1. Ta-V-Rh compound TaVRh2 (space group #123): GGA-PBEsol cell volume per atom 14.3 Å^3/atom
2. CdSnTe3 (cadmium tin telluride) (space group #160), +4.5% [1-100] uniaxial strain: GGA-PBE cell volume per atom 31.4 Å^3/atom